According to r2SCAN, K3HP2O6F2(010) surface in Cc, monoclinic has a γ_surf of 0.42 J/m². According to r2SCAN, C6H12PN3(11-23) surface in R3m, rhombohedral has a γ_surf of 0.06 J/m². According to r2SCAN, Hf4Ni3As8 in P-4m2, tetragonal has a crystallographic density Dx of 9.86 g/cm^3, a decomposition energy ΔEd (compound minus competing phases) of 36 meV/atom, a cohesive energy of 4.88 eV atom⁻¹ and an electronic density of states at the Fermi level N(EF) of 0.26 per eV per atom. At the a photovoltaic cell's simulation (drift-diffusion, with HSE06's gap and AMSET on r2SCAN's bands) level, CdGaSbTe in Pmn2_1, orthorhombic (light: lamp, lifetime: 1, gap: HSE06, bands: semilocal) shows a photovoltaic efficiency η under lamplight of 0.789 %, an open-circuit voltage (VOC) under the lamp of 0.06 V, a Jsc/Pin under the lamp of 443 mA/W and a fill factor under lamp illumination of 32 %. At the r2SCAN+rVV10 level, La8GeSb5 in I-4, tetragonal shows a heat of formation of -1.27 eV atom⁻¹. According to r2SCAN, FeCo4Ga(11-2) surface in C2/m, monoclinic has a workfunction of 4.73 eV. According to HSE06, Mg2GeSiN4 in Pc, monoclinic has a calculated Eg^dir of 5.09 eV. At the r2SCAN level, Na2MnGeS4(100) surface in I-4, tetragonal shows an ionisation energy of 5.90 eV. According to r2SCAN, K4ZnP2 in R-3m, rhombohedral has a crystallographic density Dx of 1.97 g/cm^3, a decomposition energy ΔEd (compound minus competing phases) of -75 meV/atom and a cohesive energy of 2.19 eV atom⁻¹. At the r2SCAN level, Mn4Fe3 in P1, triclinic shows a magnetization M of 1.24 Bohr magnetons per atom. At the G0W0@r2SCAN level, δ-tripotassium hexafluoroaluminate shows a calculated lowest direct energy gap at the G0W0 level including spin–orbit interaction of 11.44 eV and a calculated G0W0+SOC direct–fundamental gap difference of 0.00 eV. According to HSE06, Sr4Hf3O10 in I4/mmm, tetragonal has a K_HSE06 of 152.1 GPa, a modulus of rigidity from HSE06 of 91 GPa and a HSE06 Young's modulus of 227 GPa.